Calculated properties

| compound | symmetry | system | theory | remark | result |
|---|---|---|---|---|---|
| Sc4SbTeSe2 | #10 | - | PET-MAD-S 1.6 (machine-learned potential) | - | bulk modulus B0 69 GPa |
| In3Al3P5As | #1 | Si substitutional on In (SiIn) (site 2 of 3), sublattice concentration 1/6 | r2SCAN | doubtful | net spin magnetization integrated over the cell 0.444 μB; maximum spin magnetic moment on a single atom 0.075 μB |